Ag2Au3 (P4/m), neutral gold vacancy (VAu) (next to 4 Ag and 8 Au), 30-atom cell, Au-rich; SevenNet-l3i5 (machine-learned potential); formation energy E_f 0.54 eV
WCaBa2O6 (110) surface (Fm-3m), 8.9 Å film; r²SCAN+rVV10; electron affinity (EA) 2.72 eV
Zr6N5O (010) surface (C2/m), 9.7 Å film; r²SCAN; average nearest-neighbor distance ⟨dNN⟩ 2.203 angstrom; z_max − z_min of the slab's atomic positions 8.123 angstrom; shortest interatomic contact 2.122 angstrom
SnPb4SSe4 (100) surface (I4/m), 14.3 Å film; HSE; electron affinity (EA) 3.77 eV